Simulation summary

LaCoSi2 (lanthanum cobalt silicide) in Cmcm, orthorhombic, (150)-oriented surface | r2SCAN | specific surface energy: 1.25 J/m²